{"compound": "an O vacancy holding one H in amorphous In-Ga oxide (In:Ga = 1:2)", "system": "charge -1, with H bonded to Ga at 1.79 Å, In at 1.79 Å, and 2.50 Å from the nearest O", "method": "DFT (r2SCAN)", "remark": "a learned potential made the glass; this method's wavenumbers just missed their lab check", "highest harmonic wavenumber of H [cm-1]": 1738, "Bader charge of H [e]": -0.45}
{"compound": "H_i in amorphous InGaZnO₄", "system": "one H–Ga bond (1.69 Å) and one H–Zn bond (1.74 Å), first O neighbour of H at 2.56 Å, defect in the -1 charge state", "method": "DFT (r2SCAN)", "remark": "a learned potential made the glass; this method's wavenumbers just missed their lab check", "highest harmonic wavenumber of H [cm-1]": 1498, "Bader charge of H [e]": -0.45}
{"compound": "interstitial H in amorphous In-Zn oxide (In:Zn = 1:1)", "system": "charge -1, with H bonded to In at 1.82 Å, In at 2.04 Å, and 2.37 Å from the nearest O", "method": "DFT (r2SCAN)", "remark": "a learned potential made the glass; this method's wavenumbers just missed their lab check", "highest harmonic wavenumber of H [cm-1]": 1528, "Bader charge of H [e]": -0.44}
{"compound": "H at an interstitial site in amorphous In-Ga-Zn oxide (In:Ga:Zn = 5:1:6 at. ratio)", "system": "Ga–H configuration (1.59 Å), 2.44 Å between H and the closest O, charge state q = -1", "method": "DFT (r2SCAN)", "remark": "a learned potential made the glass; this method's wavenumbers just missed their lab check", "highest harmonic wavenumber of H [cm-1]": 1769, "Bader charge of H [e]": -0.42}